DFT results

When orthorhombic Ce3 O8 Pu1 in Cmmm is calculated with DFT (r2SCAN), the ρ_calc is 8.23 g cm⁻³, the energy above the lowest-energy combination of other phases is 2 meV/atom and the cohesive energy is 6.84 eV/atom.

When monoclinic Ba2 O6 Po1 Pu1 in C2/m is calculated with DFT (r2SCAN), the ρ_calc is 8.10 g cm⁻³, the energy above the lowest-energy combination of other phases is -1 meV/atom and the cohesive energy is 5.30 eV/atom.

When orthorhombic Fe1 Ge1 Li2 O4 in I212121 is calculated with r2SCAN+U, the ρ_calc is 3.70 g cm⁻³ and the energy above the lowest-energy combination of other phases is 25 meV/atom.

We ran DFT (r2SCAN) on orthorhombic Co5 Si3 Sr1 in Cmcm (non-spin-polarized) and found that its ρ_calc is 6.27 g cm⁻³, its cohesive energy is 4.59 eV/atom and its N(EF) is 0.93 per eV per atom.

We ran DFT (r2SCAN) on monoclinic Cr2 Mn1 O6 in C2/m and found that its ρ_calc is 4.76 g cm⁻³ and its cohesive energy is 5.09 eV/atom.

We ran r2SCAN+U on trigonal Co1 K1 O2 in P3121 and found that its ρ_calc is 3.49 g cm⁻³ and its energy above the lowest-energy combination of other phases is 37 meV/atom. In the lab, Co1 K1 O2 (tetragonal, P4/nmm) shows a density of 3.65 g/cm³ (powder, directly measured, not X-ray density).

When IrPt3Zn4 in I4/mmm is calculated with DFT (r2SCAN), the ρ_calc is 15.50 g cm⁻³, the cohesive energy is 4.27 eV/atom and the N(EF) is 0.188 per eV per atom.

We ran r2SCAN+U+rVV10 on Al(OH)3 in R3c (no spin) and found that its ρ_calc is 2.74 g cm⁻³. In experiments on Al(OH)3 (phase not stated), the density is 2.42 g/cm³ (298 K, monoclinic).

We ran r2SCAN+rVV10 on orthorhombic H2 Na4 O4 in Cmce and found that its ρ_calc is 2.37 g cm⁻³, its energy above the lowest-energy combination of other phases is 24 meV/atom and its cohesive energy is 3.41 eV/atom.

When monoclinic Al1 Cr1 F6 Na1 in Pc is calculated with PBE+U, the ρ_calc is 3.20 g cm⁻³.

When monoclinic Br7 N1 P2 in C2 is calculated with r2SCAN+D4, the ρ_calc is 3.29 g cm⁻³ and the energy above the lowest-energy combination of other phases is 28 meV/atom.

We ran r2SCAN+rVV10 on tetragonal ordered CoI1.5Cl0.5 in I41/acd and found that its ρ_calc is 4.28 g cm⁻³, its energy above the lowest-energy combination of other phases is 39 meV/atom and its cohesive energy is 3.03 eV/atom.

When tetragonal Ge1 S4 Zn2 in I-4 is calculated with DFT (PBE), the ρ_calc is 3.69 g cm⁻³, the energy above the lowest-energy combination of other phases is 28 meV/atom and the cohesive energy is 3.18 eV/atom.

We ran r2SCAN+rVV10 on trigonal Bi2 C42 O3 in P3 and found that its ρ_calc is 3.14 g cm⁻³, its energy above the lowest-energy combination of other phases is 67 meV/atom and its cohesive energy is 7.27 eV/atom.

We ran r2SCAN+rVV10 on hexagonal HgO in P3121 and found that its ρ_calc is 11.21 g cm⁻³, its energy above the lowest-energy combination of other phases is -411 meV/atom and its cohesive energy is 2.24 eV/atom. Measurements on it find a density of 11.14 g/cm³ (trigonal). Measurements on HgO (rhombic, Pnma) find a cohesive energy of 2.0619 eV per atom (0 K).

We ran r2SCAN+rVV10 on monoclinic Br2 Nb1 Se1 Te1 in C2/m and found that its ρ_calc is 5.54 g cm⁻³, its energy above the lowest-energy combination of other phases is 38 meV/atom and its cohesive energy is 3.79 eV/atom.

When orthorhombic Bi1 Rh1 Te3 in Pnma is calculated with DFT (PBE), the ρ_calc is 7.93 g cm⁻³, the energy above the lowest-energy combination of other phases is 53 meV/atom, the cohesive energy is 3.39 eV/atom and the N(EF) is 0.03 per eV per atom.

When rhombohedral Cr1 Ga1 Se2 in R-3m is calculated with DFT (r2SCAN), the ρ_calc is 5.63 g cm⁻³, the energy above the lowest-energy combination of other phases is 160 meV/atom, the cohesive energy is 3.41 eV/atom and the N(EF) is 0.31 per eV per atom.

We ran r2SCAN+rVV10 on tetragonal Mg2 Te1 in I-4m2 and found that its ρ_calc is 2.42 g cm⁻³, its energy above the lowest-energy combination of other phases is 467 meV/atom and its cohesive energy is 2.26 eV/atom.

We ran r2SCAN+rVV10 on monoclinic Ge1 O2 in P2/m and found that its ρ_calc is 5.50 g cm⁻³, its energy above the lowest-energy combination of other phases is 121 meV/atom and its cohesive energy is 5.04 eV/atom. Experimentally, Ge1 O2 (phase not stated) has a cohesive energy of 5.01 eV per atom (heats of formation). Experimentally, Ge1 O2 (α) has a density of 6.239 g/cm³.

When Co2Si-type Ni2Ge (non-spin-polarized) is calculated with DFT (r2SCAN), the ρ_calc is 9.10 g cm⁻³, the cohesive energy is 4.65 eV/atom and the N(EF) is 0.51 per eV per atom.

When rhombohedral Al3 Fe1 Y2 in R-3m is calculated with DFT (r2SCAN), the ρ_calc is 4.48 g cm⁻³, the energy above the lowest-energy combination of other phases is 25 meV/atom, the cohesive energy is 4.37 eV/atom and the N(EF) is 0.77 per eV per atom.

We ran DFT (r2SCAN) on TiVNi2Sb2 in I-42d and found that its ρ_calc is 7.35 g cm⁻³, its energy above the lowest-energy combination of other phases is 61 meV/atom, its cohesive energy is 4.38 eV/atom and its N(EF) is 0.18 per eV per atom.

When tetragonal Ba1 F5 Fe1 Na1 in I4/mmm is calculated with DFT (r2SCAN), the ρ_calc is 4.54 g cm⁻³, the energy above the lowest-energy combination of other phases is 111 meV/atom and the cohesive energy is 4.63 eV/atom.